| formula | space group | system | method | d_min(Co–Co) [angstrom] |
|---|---|---|---|---|
| CoGa7N8 | Fmmm | closely spaced dopants | r2SCAN meta-GGA | 2.937 |
| CoN2Ti6Zn5 | Imma | widely separated impurity pair | r2SCAN meta-GGA | 4.012 |